NbWTi4Si2C8 (No. 6)
functional: optB88-vdW
remark: doubtful: it includes the strain energy of another functional's geometry
enthalpy of mixing ΔH_mix from the Pm end members WTi2SiC4 and NbTi2SiC4: -7.669 meV/atom

Zr2MoGe2 (No. 127), (1 0 0) slab, 6.8 Å thick film
functional: HSE06
remark: doubtful: it includes the strain energy of another functional's geometry
surface energy σ: 2.51 J/m²

Y2FePt3Ge4 (No. 115)
functional: optB88-vdW
DOS within ~0.4 eV of E_F: 0.525 states/eV per atom

Cu6ZnGa (No. 187), Pd-for-Cu substitution (Pd_Cu) (site 1 of 2), sublattice concentration 1/18
functional: r²SCAN
a-axis lattice constant: 5.160 Å
cell parameter along the c axis: 4.218 Å
⟨d_NN⟩ (dopant site, 12-fold coordination): 2.614 Å
ΔV_atom/V_atom: 1.356 %

TiNbN2 (No. 10)
functional: PBEsol
DOS within ~0.4 eV of E_F: 0.430 states/eV per atom

LaInO (No. 129), (1 0 0) slab, 4.0 Å thick film
functional: HSE06
calculated band gap E_g: 0.00 eV

Pt4NiAl2Co3 (No. 38)
functional: PET-OMat-S (machine-learned potential)
remark: doubtful: the cell and its end members may not have kept one structure
enthalpy of mixing ΔH_mix from the Cmmm end members Pt4NiAl5 and Pt4NiCo5: -41.20 meV/atom

Co5NiAl6 (No. 10)
functional: PET-OMAD-S (machine-learned potential)
volume per atom: 11.3 Å3/atom

Ca3PtZn3 (P-1), Hg substituting for Zn (9-fold site), 1 in 12
functional: HSE06
DOS within ~0.4 eV of E_F: 0.494 states/eV per atom

RbAlPH (No. 186), As-for-P substitution (As_P), sublattice concentration 1/18
functional: BEEF-vdW
remark: doubtful: it includes the strain energy of another functional's geometry
substitution energy: 0.19 eV

TiNi5Si (No. 123)
functional: HSE06
DOS within ~0.4 eV of E_F: 0.244 states/eV per atom

Cu2GeSe3 (copper germanium selenide) (No. 36), (1 0 0) slab, 11.7 Å thick film
functional: HISS
remark: doubtful: it includes the strain energy of another functional's geometry
surface energy σ: 0.20 J/m²

Fe2CoSnN (No. 123)
functional: PBEsol
DOS within ~0.4 eV of E_F: 0.910 states/eV per atom
spin polarisation of the electronic states near the Fermi level: -16.97 %
largest single-site spin moment (m_max): 1.410 μB

InGa5Te3Se3, neutral Te-on-Ga antisite (site 5 of 5) in a sheet, 36-atom cell
functional: PBEsol
remark: doubtful
WF: 4.47 eV

CsGaS3 (No. 14), Ge-for-Ga substitution (Ge_Ga), sublattice concentration 1/8
functional: r2SCAN+rVV10
net spin magnetisation per cell: 1 μB
largest single-site spin moment (m_max): 0.192 μB

MnZnF4 (No. 14), (0 1 0) slab, 4.8 Å thick film
functional: LDA+U
remark: not the ground state; doubtful: it includes the strain energy of another functional's geometry
surface energy σ: 0.89 J/m²